First-principles data

formula & space group & case & theory & remark & result \\
\hline
InAl7N8 & Cm & Hf on Al's site, an ordered alloy, on the 4b site with 4 N neighbours at a mean 1.89 Å, with chemical potentials relative to the elements of -4.1 eV for Hf and -3.06 eV for Al & r²SCAN with HSE06 band edges & a lower state may be missing; not checked against measurements & ΔE$_{f}$(q = +1) with the Fermi energy at the VBM -1.19 eV; ΔH$_{f}$ (E$_{F}$ = E$_{VBM}$ + E$_{g}$/2) 1.07 eV \\
Cu2O & Pn-3m & interstitial Na, in the growth that favours it most, with chemical potentials relative to the elements of -1.89 eV for Na & r²SCAN with HSE06 band edges & a lower state may be missing; the defect may not keep this charge in a larger cell; not checked against measurements & ΔE$_{f}$(q = -1) with the Fermi energy at the VBM 5.10 eV \\
WO$_{3}$ & P2$_{1}$/c, monoclinic & interstitial Li, in the growth that favours it most, with chemical potentials relative to the elements of -2.71 eV for Li & r²SCAN with HSE06 band edges & a lower state may be missing; not checked against measurements & ΔE$_{f}$(q = +1) with the Fermi energy at the VBM -2.66 eV; ΔH$_{f}$ (E$_{F}$ = E$_{VBM}$ + E$_{g}$/2) -1.11 eV \\
ferroelectric LiTaO$_{3}$ & R3c, rhombohedral & interstitial Na, in the growth that favours it most, with chemical potentials relative to the elements of -1.03 eV for Na & r²SCAN with HSE06 band edges & a lower state may be missing; not checked against measurements & ΔE$_{f}$(q = 0) with the Fermi energy at the VBM 1.98 eV \\
HfO2 & Pca21 & Pd on Hf's site, in the growth that favours it most, with chemical potentials relative to the elements of -0.08 eV for Pd and -9.15 eV for Hf & r²SCAN with HSE06 band edges & not checked against measurements & ΔE$_{f}$(q = +2) with the Fermi energy at the VBM 1.12 eV; ΔE$_{f}$(q = +1) with the Fermi energy at the VBM 1.30 eV; ΔE$_{f}$(q = 0) with the Fermi energy at the VBM 2.11 eV; ΔE$_{f}$(q = -1) with the Fermi energy at the VBM 4.22 eV; ΔE$_{f}$(q = -2) with the Fermi energy at the VBM 7.12 eV; ΔE$_{f}$(q = -3) with the Fermi energy at the VBM 11.03 eV \\
h-BN & - & Pb-on-B substitution, in the growth that favours it most, with chemical potentials relative to the elements of 0 eV for Pb and -1.77 eV for B & r²SCAN+rVV10 with HSE06 band edges & not converged with the cell's size; not checked against measurements & ΔE$_{f}$(q = +1) with the Fermi energy at the VBM 6.05 eV; ΔE$_{f}$(q = -1) with the Fermi energy at the VBM 9.26 eV; ΔE$_{f}$(q = -2) with the Fermi energy at the VBM 14.94 eV; ΔH$_{f}$ (E$_{F}$ = E$_{VBM}$ + E$_{g}$/2) 6.50 eV \\
zincblende InP & - & C-on-In substitution, in the growth that favours it most, with chemical potentials relative to the elements of 0 eV for C and -0.71 eV for In & r²SCAN+rVV10 with HSE06 band edges & not checked against measurements & ΔE$_{f}$(q = +1) with the Fermi energy at the VBM 3.41 eV; ΔE$_{f}$(q = 0) with the Fermi energy at the VBM 4.28 eV; ΔE$_{f}$(q = -1) with the Fermi energy at the VBM 5.53 eV; ΔE$_{f}$(q = -2) with the Fermi energy at the VBM 7.34 eV; ΔE$_{f}$(q = -3) with the Fermi energy at the VBM 9.26 eV; ΔH$_{f}$ (E$_{F}$ = E$_{VBM}$ + E$_{g}$/2) 4.11 eV \\
B-Nb$_{2}$O$_{5}$ & C2/c, monoclinic & interstitial Ti, in the growth that favours it most, with chemical potentials relative to the elements of -3.62 eV for Ti & r²SCAN with HSE06 band edges + a polaron self-interaction correction & a lower state may be missing; not checked against measurements & ΔE$_{f}$(q = +3) with the Fermi energy at the VBM -9.37 eV \\
beta-Si$_{3}$N$_{4}$ & - & Sc-on-Si substitution, in the growth that favours it most, with chemical potentials relative to the elements of -3.33 eV for Sc and -1.6 eV for Si & r²SCAN with HSE06 band edges & not converged with the cell's size; the defect may not keep this charge in a larger cell; an unsure finite-size correction; not checked against measurements & ΔE$_{f}$(q = -3) with the Fermi energy at the VBM 16.29 eV \\
zinc-blende InAs & F-43m & C on As's site, in the growth that favours it most, with chemical potentials relative to the elements of 0 eV for C and -0.72 eV for As & r²SCAN+rVV10 with HSE06 band edges + a hydrogenic model with r²SCAN's band mass & not checked against measurements & ΔE$_{f}$(q = 0) with the Fermi energy at the VBM 2.90 eV \\
wurtzite BeO & P63mc & Si on O's site, in the growth that favours it most, with chemical potentials relative to the elements of 0 eV for Si and -5.95 eV for O & r²SCAN with HSE06 band edges & an unsure finite-size correction; not checked against measurements & ΔE$_{f}$(q = +4) with the Fermi energy at the VBM -8.03 eV; ΔE$_{f}$(q = +3) with the Fermi energy at the VBM -3.21 eV \\
C & Fd-3m & Cu on C's site, in the growth that favours it most, with chemical potentials relative to the elements of 0 eV for Cu and 0.12 eV for C & r²SCAN with HSE06 band edges & not converged with the cell's size; the defect may not keep this charge in a larger cell; an unsure finite-size correction; not checked against measurements & ΔE$_{f}$(q = +3) with the Fermi energy at the VBM 8.89 eV \\
ordered PbZr$_{0.5}$Ti$_{0.5}$O$_{3}$ & R3m, rhombohedral & Sb-on-Ti substitution, in the growth that favours it most, with chemical potentials relative to the elements of -0.06 eV for Sb and -5.38 eV for Ti & r²SCAN with HSE06 band edges & not checked against measurements & ΔE$_{f}$(q = +1) with the Fermi energy at the VBM -2.11 eV; ΔH$_{f}$ (E$_{F}$ = E$_{VBM}$ + E$_{g}$/2) -0.17 eV \\
bixbyite Y$_{2}$O$_{3}$ & - & interstitial Au, in the growth that favours it most, with chemical potentials relative to the elements of 0 eV for Au & r²SCAN with HSE06 band edges & a lower state may be missing; an unsure finite-size correction; not checked against measurements & ΔE$_{f}$(q = +4) with the Fermi energy at the VBM -1.04 eV; ΔE$_{f}$(q = +3) with the Fermi energy at the VBM -0.74 eV \\
YAl3N4 & Cm & B on N's site, an ordered alloy, on the 2a site with 2 Al + 2 Y neighbours at a mean 1.99 Å, with the pure elements as reservoirs & HSE & not checked against measurements & ΔE$_{f}$(q = -1) with the Fermi energy at the VBM 7.96 eV \\
rhombohedral MoS$_{2}$ & - & interstitial B, in the growth that favours it most, with chemical potentials relative to the elements of -0.2 eV for B & r²SCAN+rVV10 with HSE06 band edges & a lower state may be missing; the defect may not keep this charge in a larger cell; an unsure finite-size correction; not checked against measurements & ΔE$_{f}$(q = +3) with the Fermi energy at the VBM 2.94 eV \\